When the gas-phase dissociative ionization e⁻ + TaF4(SMe) → TaF4 + SMe⁺ (rearranged) + 2 e⁻ is calculated with ωB97M-V//ωB97X-D3(BJ) (remark: not checked against measurements), the thermodynamic energy threshold E_thr at 0 K is 11.07 eV.

We ran CCSD(T)//ωB97X-D3(BJ) on the gas-phase dissociative ionization e⁻ + TiF4(AsH3) → TiF3(AsH3) + F⁺ + 2 e⁻ (remark: not checked against measurements; some of this molecule's thresholds have a large triples correction) and found that its thermodynamic energy threshold E_thr at 0 K is 22.93 eV.

We ran ωB97M-V//ωB97X-D3(BJ) on the gas-phase dissociative ionization e⁻ + Mo(C2Me2)(CO)5 → Mo(CO)5⁺ + MeC≡CMe + 2 e⁻ (C2Me2: 2-butyne) (remark: not checked against measurements; far from the other functionals) and found that its thermodynamic energy threshold E_thr at 0 K is 8.95 eV.

When the gas-phase ion-pair formation e⁻ + Cr(C2Me2)(CO)4 → Cr(CO)4⁻ + MeC≡CMe⁺ + e⁻ (C2Me2: 2-butyne) is calculated with r2SCAN-D4//ωB97X-D3(BJ) (remark: not checked against measurements), the thermodynamic energy threshold E_thr at 0 K is 9.15 eV.